According to r2SCAN+rVV10, the reaction N-H* + PH3 → N-PH2* + H2 on amorphous Si3N4 with 4.3×10¹⁴ cm⁻² NH2 and 4.3×10¹⁴ cm⁻² NH (1.16 nm² cell) (remark: its edge-sharing tetrahedra may be unusually reactive; one patch of a glass that a learned potential made; the slab has a lower form) has a length of the new P-N bond in the product of 1.71 Å.